Calculated properties

crystal, symmetry, system, measured, method, remark, result
ZrPd2Si2(010) slab, "Cmc2_1, no. 36", 16.8 Å thick, -, HSE12s, doubtful: it includes the strain energy of another functional's geometry, surface energy σ 2.0 J/m2
RuPtZnAl, "F-43m, no. 216", -, -, DFT-PBEsol, -, formation enthalpy -0.6 eV per atom
Hf2ZrSnS8, "C2/m, no. 12", "2D form, 1L", -, r2SCAN+D3(BJ)-ATM+SOC, -, formation enthalpy -1.5 eV per atom
LiRuF6, "P312, no. 149", "V_F⁰, cell size N_atoms = 24", -, DFT-r2SCAN, -, mean radial shift ⟨Δr⟩ of the defect's first neighbours (negative if inward) 0.199 angstrom; largest displacement magnitude among host-lattice atoms 0.306 angstrom
Rb2MgFeH6(11-20) slab, "P-3m1, no. 164", 9.0 Å thick, -, DFT-HSE06, -, electron affinity 1.8 eV
Mn3ReO6, "P2_1/c, no. 14", -, -, DFT-PBEsol, not the ground state; doubtful; without LO-TO splitting, top zone-centre optical mode 602 cm^-1
ReTe2 (rhenium ditelluride), -, 2D form, -, TASK, -, VBM depth below vacuum 4.5 eV
InSbSe3, Cmc21, "sheet, 2 layers", "bulk InSbSe3 (α, orthorhombic): band gap 1.1 eV", SCAN, -, calculated Eg 0.6 eV
MgCd3Zn2O6, "R3, no. 146", "V_O⁰ (site 1 of 4), 24 atoms per supercell, pure elements as reference", -, r2SCAN+D4, -, formation energy E_f 2.5 eV
Cd8STe7, "Amm2, no. 38", "S_Te⁰ (site 2 of 4), cell size N_atoms = 32", -, MN12-SX, -, calculated max. energy gap near EF 1.059 eV; calculated HOMO-LUMO gap 1.059 eV
GaAl4P2Sb2As, "C2, no. 5", -, -, TM, doubtful: it includes the strain energy of another functional's geometry, formation enthalpy -0.2 eV per atom
InGaAl4P2Sb4, Cm, -, -, DFT-HSE06, -, mean bond length at the Ga site for 4-fold coordination 2.558 angstrom; mean bond length at the In site for 4-fold coordination 2.701 angstrom